Computed values

r2SCAN+rVV10 gives the band of the wag of CH2 bonded to C and Si (one mode per cell) at the reacting site after the step O-H* + O-Si(nPr)Cl2* → (O)2Si(nPr)Cl* + HCl (earlier: Si(nPr)Cl3 binds at O-H and loses Cl as HCl) on a-SiO₂ (4.1 OH/nm²) (cell area 1.5 nm²) (remark: such values missed their lab check in r2SCAN+rVV10; one small patch, and a learned potential made the glass; the product may have lower forms) a harmonic wavenumber of 1231 cm-1.